[DFT-r2SCAN] V3B2 in P4/mbm, Ni substituting for V (12-fold site), 16.7% Ni: lattice parameter a = 5.608 Å, cell length c = 3.029 Å, average distance from the dopant site to its 12 nearest neighbors = 2.460 Å, per-atom volume change ΔV/V_0 = -2.505 %
[DFT-r2SCAN] TaPtSi in P21/m: lattice parameter a = 4.167 Å, b = 3.497 Å, cell length c = 6.490 Å, density = 14.50 g/cm^3, mean nearest-neighbor separation = 2.490 Å, mean nearest-neighbour (NN) distance of silicon for a coordination number of 11 = 2.765 Å
[DFT-r2SCAN] MgIn9Ga2 in P4/mmm, Zn substituting for Ga, 1 in 4 (remark: doubtful: the k-mesh, or the interpolation on it, may be too coarse): lattice parameter a = 4.560 Å, cell length c = 13.93 Å
[DFT-r2SCAN] Ba2OsInO6 in Fm-3m, cubic, potassium substituting for barium (K(Ba)), 1 of 6 replaced (remark: not the ground state): lattice parameter a = 8.207 Å, average distance from the dopant site to its 12 nearest neighbors = 2.933 Å, per-atom volume change ΔV/V_0 = -1.056 %
[DFT-r2SCAN] CaLaCo4Ge4 in P4/mmm, tetragonal, strontium substituting for lanthanum (Sr(La)), 1 of 4 replaced: lattice parameter a = 3.976 Å, cell length c = 10.46 Å, average distance from the dopant site to its 16 nearest neighbors = 3.259 Å, per-atom volume change ΔV/V_0 = 0.226 %
[DFT-HSE06] YAlN2 in Pna2_1, orthorhombic: lattice parameter a = 5.959 Å, b = 6.992 Å, cell length c = 5.237 Å, density = 4.380 g/cm^3, mean nearest-neighbor separation = 1.973 Å, smallest interatomic separation = 1.876 Å
[DFT-r2SCAN] In6Ga2TeSe7, Hg substituting for In (site 3 of 6) in a sheet, 1 in 12: lattice parameter a = 4.029 Å, b = 13.97 Å, thickness between the outermost atoms = 5.402 Å, average distance from the dopant site to its 4 nearest neighbors = 2.732 Å, ΔA_atom/A_atom = 1.040 %
[DFT-r2SCAN] half-Heusler ZrRhSb, lead substituting for antimony (Pb(Sb)), 25% Pb doping: lattice parameter a = 6.328 Å, average distance from the dopant site to its 4 nearest neighbors = 2.795 Å, per-atom volume change ΔV/V_0 = 1.427 %
[DFT-r2SCAN] Y3Zn4Al7 in C2/m, monoclinic, gallium substituting for zinc (Ga(Zn)) (9-fold site), 1 of 12 replaced: lattice parameter a = 15.78 Å, b = 4.171 Å, cell length c = 9.801 Å, average distance from the dopant site to its 9 nearest neighbors = 2.811 Å, per-atom volume change ΔV/V_0 = 0.136 %
[DFT-r2SCAN] ordered PbS0.5Se0.25Te0.25 in R-3m, rhombohedral, gallium substituting for lead (Ga(Pb)) (next to 3 S and 3 Se), 1 of 16 replaced: lattice parameter a = 4.346 Å, cell length c = 42.57 Å, average distance from the dopant site to its 6 nearest neighbors = 2.918 Å, per-atom volume change ΔV/V_0 = -0.795 %
[DFT-r2SCAN] Al4Zr2C5 in R-3m, rhombohedral, silver substituting for zirconium (Ag(Zr)), 1 of 6 replaced: lattice parameter a = 3.350 Å, cell length c = 40.88 Å, average distance from the dopant site to its 6 nearest neighbors = 2.481 Å, per-atom volume change ΔV/V_0 = 0.125 %
[DFT-r2SCAN] ordered Hg0.5Zn0.5SnSb2 in I-4, tetragonal, aluminum substituting for tin (Al(Sn)) (site 2 of 2), 1 of 8 replaced: lattice parameter a = 6.387 Å, cell length c = 12.82 Å, average distance from the dopant site to its 4 nearest neighbors = 2.693 Å, per-atom volume change ΔV/V_0 = -1.594 %
[DFT-r2SCAN] PtNiAgAl3 in P3m1, trigonal: lattice parameter a = 2.882 Å, cell length c = 12.14 Å
[DFT-r2SCAN] Au5Ga2Ge2 in C2/m, monoclinic, zinc substituting for gallium (Zn(Ga)), 1 of 6 replaced: lattice parameter a = 12.98 Å, b = 3.903 Å, cell length c = 8.545 Å, average distance from the dopant site to its 10 nearest neighbors = 2.885 Å, per-atom volume change ΔV/V_0 = -0.061 %
[DFT-r2SCAN] SrLa3Al8 in P3m1, trigonal, silicon substituting for aluminum (Si(Al)) (site 1 of 4), 1 of 24 replaced: lattice parameter a = 5.732 Å, cell length c = 9.523 Å, average distance from the dopant site to its 6 nearest neighbors = 2.903 Å, per-atom volume change ΔV/V_0 = -0.504 %
[DFT-r2SCAN] Sr2CoZnO2Se2 in Cm, monoclinic: lattice parameter a = 6.963 Å, b = 4.017 Å, cell length c = 11.64 Å